Compound & Space group & Theory & Remark & Enthalpy of formation [eV atom⁻¹] \\
\hline
monoclinic Ga$_{2}$AlSc$_{3}$N$_{6}$ & C2/m, #12 & PET-OMAD-S (machine-learned potential) & - & -1.30 \\
orthorhombic SnInAuAg$_{5}$ & I2$_{1}$2$_{1}$2$_{1}$, #24 & r2SCAN+D3(BJ) & doubtful: it includes the strain energy of another functional's geometry & -0.04 \\